Computed values

GaN, In incorporated on the Ga sublattice next to Fe incorporated on the Ga sublattice, charge 0, spin 5/2, about Cs symmetry, nucleus: Ga with 4 N at 1.94 to 1.95 Å, 3.24 Å from the atom with the most spin, mean of 2 alike | DFT-HSE06 (remark: the isotropic part lacks core polarization) | Fermi contact term for ⁶⁹Ga: 6.21 MHz | dipolar hyperfine coupling T(⁶⁹Ga) (A∥ = A_iso + 2T): 0.91 MHz